{"compound": "Ni3PtS4", "space_group": "Fmmm", "method": "LDA", "remark": "doubtful: it includes the strain energy of another functional's geometry", "energy of mixing from PtS and NiS in the P42/mmc structure [meV/atom]": 4.727}